Simulation summary

rhombohedral strontium plumbate (R-3, No. 148)
functional: AK13
direction-averaged optical dielectric constant: 4.087
static refractive index n(0) averaged over directions: 2.022
double refraction (ne − no): -0.209

tetragonal HgPb4S3Se2 (I4mm, No. 107)
functional: optB86b-vdW
V/N: 26.4 Å3/atom